Sr9Sb2Te6 [P-4m2] by r2SCAN+rVV10 → shear modulus 22 GPa, Young's modulus 54 GPa